First-principles data

Task: estimate the r²SCAN result for Hf2Cu2GeSiAs2 (P-4m2).
Answer: shear modulus 77.9 GPa, Young's modulus 196 GPa, Poisson ratio 0.25, density 9.47 g/cm³, hydrostatic bulk modulus 132 GPa and universal anisotropy index 0.20